First-principles data

pyrite-type PdN2, Co at the Pd position, 1 of 16 replaced | PBEsol (remark: doubtful: it includes the strain energy of another functional's geometry) | ΔE_sub -0.99 eV
Au5Ag4In6 (space group Cm), Pb substituting for Ag (site 3 of 4), 1 in 12 | r2SCAN | ΔE_sub -0.35 eV
LiNbO2 (space group P63/mmc), Mg substituting for Nb, 1 in 8 | rev-vdW-DF2 (remark: doubtful: it includes the strain energy of another functional's geometry) | ΔE_sub 1.55 eV
In5GaAs3Sb3 (space group Pmm2), Si substituting for In (site 5 of 5), 1 in 10 | HSE06 (remark: doubtful: it includes the strain energy of another functional's geometry) | ΔE_sub 1.41 eV
orthorhombic CuSrO2, Pd at the Cu position, 1 of 8 replaced | r2SCAN | ΔE_sub 0.49 eV
CdPtRh2O6 (space group Cmmm), N substituting for O (2-fold site), 1 in 24 | WC (remark: doubtful: it includes the strain energy of another functional's geometry) | ΔE_sub 2.48 eV
Al2Ru3Ta (space group P4/mmm), Hf at the Ta position, 1 of 4 replaced | r2SCAN (remark: doubtful) | ΔE_sub -0.15 eV
TaWSe2Te2 (space group P3m1), S substituting for Se (site 2 of 4), 1 in 12 | optB88-vdW (remark: doubtful: it includes the strain energy of another functional's geometry) | ΔE_sub -0.64 eV
ε-Co3N, B at the N position, 1 of 6 replaced | PBEsol | ΔE_sub 0.25 eV
Al3Ga5Se4S4 (space group P3m1), P at the S position (site 1 of 4), 1 of 12 replaced | PET-OMat-S+D3(BJ) (machine-learned potential) | ΔE_sub 1.92 eV
BiTl2ScS4 (space group P2/m), Ge at the Bi position, 1 of 4 replaced | PBEsol | ΔE_sub 0.68 eV
MgCd2SSe2 (space group Cm), Te substituting for Se (site 4 of 4), 1 in 12 | PBEsol | ΔE_sub 0.70 eV